Computed values

RbYCdN2 [P222] was studied in LDA (remark: doubtful: it includes the strain energy of another functional's geometry), where its energy relative to the ordered P-4m2 structure equals 136.3 meV/atom. ZnCuO2 [No. 160] was studied in SevenNet-0 (machine-learned potential), where its energy relative to the ordered P-4m2 structure equals -9.729 meV/atom. Mg2SSe [R3m] was studied in HSE (remark: doubtful: it includes the strain energy of another functional's geometry), where its energy relative to the ordered P-4m2 structure equals 2.378 meV/atom. Within PET-MAD-S 1.6 (machine-learned potential), ordered ZnS0.5Se0.5 [No. 46] is found to have an energy relative to the ordered P-4m2 structure of 1.320 meV/atom. ordered GaP0.5As0.5 [No. 46] was studied in MACE-MPA-0 (machine-learned potential), where its energy relative to the ordered P-4m2 structure equals 0.572 meV/atom. Within PET-OMAD-S (machine-learned potential), ordered Al0.5Ga0.5P [No. 46] is found to have an energy relative to the ordered P-4m2 structure of -0.630 meV/atom. GaAlPAs [No. 42] was studied in GGA-PBEsol, where its energy relative to the ordered P-4m2 structure equals 0.596 meV/atom. Within MACE-MPA-0 (machine-learned potential), ordered Hf0.25Zr0.75O2 [No. 121] is found to have an energy relative to the ordered P-4m2 structure of -0.806 meV/atom. ordered AlP0.5As0.5 [No. 160] was studied in GFN1-xTB (tight binding), where its energy relative to the ordered P-4m2 structure equals 2.414 meV/atom. ordered Hf0.75Zr0.25O2 [No. 121] was studied in GGA-PBE, where its energy relative to the ordered P-4m2 structure equals -0.205 meV/atom. Within GFN1-xTB (tight binding), AlGaAs2 [F-43m] is found to have an energy relative to the ordered P-4m2 structure of 5.020 meV/atom. Within GGA-PBE, InAlP2 [F-43m] is found to have an energy relative to the ordered P-4m2 structure of 14.75 meV/atom.